First-principles data

compound; symmetry; system; method; calculated energy band gap [eV]
Lu3TiO; P4/mmm; on the lattice of Gd3TiO; DFT-HSE06; 0.00
OsBaF6; R-3m; pressure: 10 GPa; B3LYP; 2.26
AuRu4Ta; F-43m; -; DFT (LDA); 0.00
BaSr3O3; Imm2; -0.5% biaxial strain in the (001) plane; DFT-HSE06; 0.67